First-principles data

Task: estimate the PBE result for a Cl-on-S substitution in cubic palladium disulfide (1 of 16 replaced).
Answer: mean density of states in a window of roughly ±0.4 eV centred on EF 0.596 states/eV per atom

Q: What does PBEsol give for a Bi-on-Ge substitution (site 4 of 5) in Ge5Si3 in P3m1 (1 of 45 replaced) (remark: doubtful: it includes the strain energy of another functional's geometry)?
A: The substitution energy is 1.33 eV.